Computed values

When an O atom (bonded to 3 Ga; 2.48 Å from the defect) at an O vacancy (charge +2; the missing O was bonded to 2 Ga and 1 Zn; nearest metals Ga at 2.3 Å, Zn at 2.3 Å, Ga at 2.4 Å, Ga at 3.1 Å and Ga at 3.4 Å) in a-GaZnO (Ga:Zn = 2:1) is calculated with HSE06 on r2SCAN geometries (remark: such values missed their lab check; a learned potential made the glass), the ¹⁷O C_Q is 5.61 MHz. We ran DFT (r2SCAN) on an O atom (bonded to 1 In and 3 Zn; 3.28 Å from the defect) at an O vacancy holding one H (charge -1; as H on metal; the missing O was bonded to 1 In and 3 Zn; nearest metals In at 1.6 Å, Zn at 2.0 Å, Zn at 2.0 Å, Zn at 2.2 Å and Zn at 3.1 Å) in amorphous In-Ga-Zn oxide (In:Ga:Zn = 2:1:3) (remark: such values missed their lab check; a learned potential made the glass; it may ionize in a larger cell; metals trap two of the electrons, and in HSE06 such forms are almost never as stable as charge +1) and found that its ¹⁷O C_Q is 0.89 MHz and its electric-field-gradient (EFG) asymmetry η is 0.43. When an O atom (neighbours Ga at 1.81 Å (which has 4 O), In at 2.06 Å (5 O), In at 2.11 Å (6 O); 2.13 Å from the defect) at an O vacancy (charge +2; the missing O was bonded to 1 In, 1 Ga and 1 Zn; nearest metals Ga at 2.4 Å, In at 2.5 Å, Zn at 2.6 Å, Ga at 2.8 Å and Zn at 3.3 Å) in InGaZnO4 (amorphous, low density, 5.24 g/cm³) is calculated with DFT (r2SCAN) (remark: such values missed their lab check; a learned potential made the glass), the ¹⁷O C_Q is 5.27 MHz and the electric-field-gradient (EFG) asymmetry η is 0.18. When an O atom (bonded to 1 In and 3 Zn; 3.83 Å from the defect) at an O vacancy holding one H (charge +1; as H on metal; the missing O was bonded to 4 Zn; nearest metals Zn at 1.8 Å, Zn at 1.8 Å, Zn at 2.0 Å, Zn at 2.4 Å and Zn at 3.1 Å) in amorphous In-Zn oxide (In:Zn = 1:2) is calculated with LAK on r2SCAN geometries (remark: such values missed their lab check; a learned potential made the glass), the ¹⁷O C_Q is -1.62 MHz. When an O atom (bonded to 1 In and 2 Ga; 3.05 Å from the defect) at an O vacancy (charge +2; the missing O was bonded to 2 In, 1 Ga and 1 Zn; nearest metals In at 2.5 Å, Zn at 2.5 Å, In at 2.6 Å, Ga at 3.1 Å and Ga at 3.1 Å) in amorphous phase of In-Ga-Zn-O with 3:2:1 cation stoichiometry is calculated with HSE06 on r2SCAN geometries (remark: such values missed their lab check; a learned potential made the glass), the ¹⁷O C_Q is 5.44 MHz. When an O atom (bonded to 3 In at 2.07 to 2.09 Å) in a-InZnO (In:Zn = 2:1) (melt-quench model no. 7, without defects) is calculated with r2SCAN with semicore states (remark: such values missed their lab check; a learned potential made the glass), the ¹⁷O C_Q is 4.35 MHz. We ran DFT (r2SCAN) on an O atom (bonded to 1 In and 2 Ga; 2.15 Å from the defect) at interstitial H (charge +1; as a hydroxyl; nearest metals In at 2.6 Å, Ga at 2.7 Å, In at 2.7 Å, In at 2.8 Å and In at 2.8 Å) in amorphous In-Ga-Zn oxide (In:Ga:Zn = 3:1:1) (remark: such values missed their lab check; a learned potential made the glass) and found that its ¹⁷O C_Q is 5.63 MHz and its electric-field-gradient (EFG) asymmetry η is 0.32. When an O atom (bonded to 1 In and 2 Ga at 1.87 to 2.14 Å) in amorphous In-Ga-Zn oxide (In:Ga:Zn = 2:3:1) (defect-free, quenched sample 8) is calculated with LAK on r2SCAN geometries (remark: such values missed their lab check; a learned potential made the glass), the ¹⁷O C_Q is 5.16 MHz. When an O atom (bonded to 2 In and 1 Ga; 3.70 Å from the defect) at interstitial H (charge -1; as a hydroxyl; nearest metals Ga at 2.6 Å, In at 2.6 Å, In at 2.6 Å, Ga at 3.1 Å and In at 3.2 Å) in a-InGaO (In:Ga = 1:1) is calculated with LAK on r2SCAN geometries (remark: such values missed their lab check; a learned potential made the glass; it may ionize in a larger cell; metals trap two of the electrons, and in HSE06 such forms are almost never as stable as charge +1; includes a lasting rearrangement of the glass), the ¹⁷O C_Q is 4.19 MHz. We ran DFT (r2SCAN) on an O atom (bonded to 1 Ga and 3 Zn; 3.19 Å from the defect) at an O vacancy (charge 0; the missing O was bonded to 2 Ga and 1 Zn; nearest metals Zn at 1.5 Å, Ga at 1.9 Å, Ga at 2.4 Å, Ga at 2.9 Å and Zn at 3.2 Å) in amorphous Ga-Zn oxide (Ga:Zn = 1:2) (remark: such values missed their lab check; a learned potential made the glass; includes a lasting rearrangement of the glass) and found that its ¹⁷O C_Q is -2.13 MHz and its electric-field-gradient (EFG) asymmetry η is 0.70. We ran DFT (r2SCAN) on an O atom (bonded to 3 Ga; 2.83 Å from the defect) at an O vacancy holding one H (charge -1; as H on metal; the missing O was bonded to 2 Ga and 1 Zn; nearest metals Ga at 1.5 Å, Ga at 1.7 Å, Zn at 2.3 Å, Ga at 3.2 Å and Ga at 3.3 Å) in amorphous In-Ga-Zn oxide (In:Ga:Zn = 1:3:2) (remark: such values missed their lab check; a learned potential made the glass; metals trap two of the electrons, and in HSE06 such forms are almost never as stable as charge +1) and found that its ¹⁷O C_Q is 5.71 MHz and its electric-field-gradient (EFG) asymmetry η is 0.34. When an O atom (bonded to 3 Ga at 1.82 to 2.19 Å) in a-GaZnO (Ga:Zn = 5:1) (melt-quench model no. 6, without defects) is calculated with LAK on r2SCAN geometries (remark: such values missed their lab check; a learned potential made the glass), the ¹⁷O C_Q is 3.71 MHz. We ran DFT (r2SCAN) on an O atom (bonded to 1 Ga and 3 Zn; 2.92 Å from the defect) at an O vacancy (charge 0; the missing O was bonded to 2 Ga and 1 Zn; nearest metals Ga at 1.5 Å, Ga at 1.6 Å, Zn at 2.4 Å, Ga at 3.3 Å and Zn at 3.5 Å) in amorphous phase of In-Ga-Zn-O with 1:3:6 cation stoichiometry (remark: such values missed their lab check; a learned potential made the glass) and found that its ¹⁷O C_Q is 2.79 MHz and its electric-field-gradient (EFG) asymmetry η is 0.83. When an O atom (bonded to 3 In; 2.67 Å from the defect) at interstitial H (charge +1; as a hydroxyl; nearest metals In at 2.6 Å, Ga at 2.6 Å, Ga at 2.7 Å, In at 2.9 Å and In at 2.9 Å) in a-InGaO (In:Ga = 3:1) is calculated with HSE06 on r2SCAN geometries (remark: such values missed their lab check; a learned potential made the glass), the ¹⁷O C_Q is 1.80 MHz. When an O atom (bonded to 4 Zn; 3.30 Å from the defect) at an O vacancy (charge 0; the missing O was bonded to 4 Zn; nearest metals Zn at 1.5 Å, Zn at 1.5 Å, Zn at 1.9 Å, Zn at 2.4 Å and Zn at 3.4 Å) in a-GaZnO (Ga:Zn = 1:5) is calculated with HSE06 on r2SCAN geometries (remark: such values missed their lab check; a learned potential made the glass), the ¹⁷O C_Q is 2.58 MHz. We ran DFT (r2SCAN) on an O atom (bonded to 2 In and 1 Ga; to 2 In and 2 Ga without the defect; 2.42 Å from the defect) at an O vacancy holding two H (charge +2; as one H on metal and a hydroxyl; the missing O was bonded to 3 Ga; nearest metals Ga at 1.9 Å, Ga at 2.2 Å, Ga at 2.3 Å, In at 3.5 Å and Ga at 3.7 Å) in a-InGaO (In:Ga = 1:5) (remark: such values missed their lab check; a learned potential made the glass) and found that its ¹⁷O C_Q is -5.44 MHz and its electric-field-gradient (EFG) asymmetry η is 0.70. When an O atom (bonded to 3 In and 1 Zn; 3.84 Å from the defect) at interstitial H (charge +1; as a hydroxyl; nearest metals In at 2.4 Å, Zn at 2.4 Å, In at 2.7 Å, Zn at 2.7 Å and In at 2.7 Å) in a-InZnO (In:Zn = 1:1) is calculated with HSE06 on r2SCAN geometries (remark: such values missed their lab check; a learned potential made the glass), the ¹⁷O C_Q is 2.51 MHz. When an O atom (bonded to 4 Zn at 1.92 to 2.03 Å) in a-InZnO (In:Zn = 1:5) (melt-quench model no. 5, without defects) is calculated with LAK on r2SCAN geometries (remark: such values missed their lab check; a learned potential made the glass), the ¹⁷O C_Q is 1.10 MHz. When an O atom (bonded to 2 Ga and 1 Zn; 3.23 Å from the defect) at interstitial H (charge +1; as a hydroxyl; nearest metals Ga at 2.4 Å, Zn at 2.6 Å, Ga at 2.7 Å, Zn at 2.9 Å and Ga at 3.1 Å) in a-GaZnO (Ga:Zn = 1:1) is calculated with HSE06 on r2SCAN geometries (remark: such values missed their lab check; a learned potential made the glass), the ¹⁷O C_Q is 4.95 MHz. When an O atom (bonded to 2 In and 1 Zn; 3.57 Å from the defect) at interstitial H (charge +1; as a hydroxyl; nearest metals In at 2.6 Å, In at 2.7 Å, In at 2.8 Å, In at 2.9 Å and In at 3.1 Å) in a-InZnO (In:Zn = 5:1) is calculated with LAK on r2SCAN geometries (remark: such values missed their lab check; a learned potential made the glass), the ¹⁷O C_Q is -2.07 MHz. We ran LAK on r2SCAN geometries on an O atom (bonded to 3 Ga at 1.83 to 1.94 Å) in amorphous In-Ga-Zn oxide (In:Ga:Zn = 1:4:1) (defect-free, quenched sample 3) (remark: such values missed their lab check; a learned potential made the glass) and found that its ¹⁷O C_Q is 4.23 MHz. When an O atom (bonded to 2 Ga and 1 Zn; to 3 Ga and 1 Zn without the defect; 3.19 Å from the defect) at an O vacancy holding two H (charge +2; as one H on metal and a hydroxyl; the missing O was bonded to 2 Ga and 1 Zn; nearest metals Ga at 1.6 Å, Zn at 2.7 Å, Ga at 2.8 Å, Ga at 2.8 Å and Ga at 3.1 Å) in amorphous In-Ga-Zn oxide (In:Ga:Zn = 1:2:1) is calculated with LAK on r2SCAN geometries (remark: such values missed their lab check; a learned potential made the glass), the ¹⁷O C_Q is 5.70 MHz. When an O atom (bonded to 2 In and 1 Ga at 1.91 to 2.05 Å) in a-InGaO (In:Ga = 1:2) (melt-quench model no. 3, without defects) is calculated with LAK on r2SCAN geometries (remark: such values missed their lab check; a learned potential made the glass), the ¹⁷O C_Q is 4.79 MHz. When an O atom (bonded to 3 In and 1 Zn; 3.34 Å from the defect) at an O vacancy (charge +2; the missing O was bonded to 4 In; nearest metals In at 2.0 Å, In at 2.3 Å, In at 2.5 Å, In at 2.6 Å and In at 3.1 Å) in amorphous phase of In-Ga-Zn-O with 4:1:1 cation stoichiometry is calculated with LAK on r2SCAN geometries (remark: such values missed their lab check; a learned potential made the glass; includes a lasting rearrangement of the glass), the ¹⁷O C_Q is 1.02 MHz.